Computed values

According to RPBE ΔSCF on r2SCAN+rVV10 geometries, a Ru atom (bonded to 8 C) of intact adsorbed RuCpEt(CO)2 on Ru(0001)-(2×2) with 0.25 ML of O in hcp sites (coverage = 0.99/nm2) (remark: its lab check passed, but had no case like this; at best metastable, as a reacted form is lower; less sure for a transition metal in a compound) has a Ru 3d5/2 binding energy (referenced to the Fermi level, calibrated to one measured line) of 280.64 eV and a Ru 3d5/2 chemical shift referenced to the substrate's own Ru 3d5/2 line of 0.65 eV.